Simulation summary

orthorhombic Zr4Ru3Rh (space group Amm2, No. 38) | HSE06 (remark: doubtful: the cell and its end members may not have kept one structure) | energy of mixing ΔE_mix (reference states: ZrRh and ZrRu, both in space group Cmcm) 12.65 meV per atom